Simulation summary

PBEsol gives Si: silicon with 1 As and 1 B added, and 3 Si removed, structure c4116c an energy from the start of 0.13 eV.